triclinic C<sub>12</sub>H<sub>20</sub>Cl<sub>2</sub>N<sub>2</sub>OPt (P-1, No. 2) was studied in r2SCAN+rVV10, where its electrons per atom (filled shells, N 2p) equals 3.8, its band centre from the valence band top (filled shells, N 2p) equals -6.72 eV, its electrons per atom (filled shells, H 1s) equals 0.7, its band centre from the valence band top (filled shells, H 1s) equals -5.78 eV, its electrons per atom (filled shells, Pt 5d) equals 8.6 and its band centre from the valence band top (filled shells, Pt 5d) equals -1.37 eV.
Within r2SCAN, monoclinic Sc<sub>6</sub>AgIn<sub>5</sub> (P2/m, No. 10) is found to have an electrons per atom (filled shells, Sc 3d) of 1.9, a band centre from the Fermi level (filled shells, Sc 3d) of -1.60 eV, an electrons per atom (filled shells, Ag 4d) of 9.8, a band centre from the Fermi level (filled shells, Ag 4d) of -5.11 eV, an electrons per atom (filled shells, In 5s) of 1.2 and a band centre from the Fermi level (filled shells, In 5s) of -6.04 eV.